Simulation summary

YbMgAg (Pnma) by DFT-r2SCAN -> G-modulus 19 GPa, elastic modulus 51 GPa
O$_{3}$Te (R$\bar{3}$, no. 148) by r2SCAN+rVV10 -> G-modulus 24.6 GPa, elastic modulus 64.5 GPa
BaCdNa$_{2}$P$_{2}$ (Pmc2$_{1}$, no. 26) by r2SCAN+rVV10 -> G-modulus 15.8 GPa, elastic modulus 41.7 GPa
LaAuSn (Pnma) by DFT-r2SCAN -> G-modulus 33 GPa, elastic modulus 83 GPa
Ga$_{2}$NiV$_{5}$ (P$\bar{4}$m2, no. 115) by DFT-r2SCAN -> G-modulus 87 GPa, elastic modulus 226 GPa
Hf$_{2}$ReW$_{3}$ (P6$_{3}$/mmc, no. 194) by DFT-r2SCAN -> G-modulus 93.2 GPa, elastic modulus 248 GPa
AlRe$_{2}$V (Fm$\bar{3}$m, no. 225) by DFT-r2SCAN -> G-modulus 116 GPa, elastic modulus 305 GPa
B$_{12}$Be$_{2}$Mg$_{5}$ (P6/mmm, no. 191) by DFT-PBE -> G-modulus 93 GPa, elastic modulus 230 GPa
F$_{5}$ScSr (C2/c, no. 15) by r2SCAN+rVV10 -> G-modulus 24.9 GPa, elastic modulus 66.6 GPa
BHf$_{2}$Pb (P6$_{3}$/mmc, no. 194) by DFT-r2SCAN -> G-modulus 78 GPa, elastic modulus 190 GPa
Ga$_{2}$NiZr$_{6}$ (P$\bar{6}$2m, no. 189) by DFT-r2SCAN -> G-modulus 54.1 GPa, elastic modulus 140 GPa
B19 MoPt by DFT-PBE -> G-modulus 138.7 GPa, elastic modulus 356 GPa
CMg$_{2}$Ti$_{2}$ (R$\bar{3}$m, no. 166), no spin by DFT-r2SCAN -> G-modulus 44 GPa, elastic modulus 113 GPa
NdRu2Si2 (I4/mmm, tetragonal) by DFT-PBE -> G-modulus 80 GPa, elastic modulus 201 GPa
GeTa$_{4}$W$_{3}$ (I4/mcm, no. 140) by DFT-r2SCAN -> G-modulus 109 GPa, elastic modulus 284 GPa
B$_{5}$BeGdW$_{2}$ (P6$_{3}$/mmc, no. 194) by DFT-r2SCAN -> G-modulus 210 GPa, elastic modulus 492 GPa
tetragonal BH$_{4}$Na (P4$_{2}$/nmc, no. 137) by DFT-PBE -> G-modulus 9.6 GPa, elastic modulus 25 GPa
AgCs$_{2}$F$_{6}$Tl (Fm$\bar{3}$m, no. 225) by DFT-r2SCAN -> G-modulus 15 GPa, elastic modulus 42 GPa
AlC$_{2}$Mn (P6$_{3}$/mmc, no. 194), no spin by DFT-r2SCAN -> G-modulus 183 GPa, elastic modulus 453 GPa
BaCuP (P6$_{3}$/mmc, no. 194) by DFT-r2SCAN -> G-modulus 41 GPa, elastic modulus 100 GPa
Mo$_{2}$N$_{3}$Ti$_{2}$ (R$\bar{3}$m, no. 166) by DFT-r2SCAN -> G-modulus 155.3 GPa, elastic modulus 399 GPa
As$_{3}$Mn$_{3}$Ni$_{2}$Pd (Imm2, no. 44) by DFT-r2SCAN -> G-modulus 34 GPa, elastic modulus 93 GPa
BCPSi (R3m, no. 160) by DFT-PBE -> G-modulus 161 GPa, elastic modulus 371 GPa
ScCuIn (P-62m) by DFT-r2SCAN -> G-modulus 52 GPa, elastic modulus 131 GPa
CoO$_{4}$Ta (I4$_{1}$md, no. 109) by r2SCAN+U -> G-modulus 104 GPa, elastic modulus 269 GPa
CoCuF$_{6}$ (R$\bar{3}$, no. 148) by DFT-r2SCAN -> G-modulus 53 GPa, elastic modulus 123 GPa
BiRbSe$_{2}$ (R$\bar{3}$m, no. 166) by r2SCAN+rVV10 -> G-modulus 22 GPa, elastic modulus 54 GPa
SnTi$_{3}$ (Fm$\bar{3}$m, no. 225) by DFT-r2SCAN -> G-modulus 44 GPa, elastic modulus 116 GPa
KLuCr2O8 (I-4) by DFT-r2SCAN -> G-modulus 36 GPa, elastic modulus 96 GPa
F$_{6}$LiSb (R$\bar{3}$, no. 148) by r2SCAN+rVV10 -> G-modulus 24 GPa, elastic modulus 56 GPa
LaAlSiTe (P-3m1) by r2SCAN+rVV10 -> G-modulus 17 GPa, elastic modulus 43.9 GPa
H$_{6}$HfIr$_{2}$Li (Fm$\bar{3}$m, no. 225) by DFT-r2SCAN -> G-modulus 31 GPa, elastic modulus 87 GPa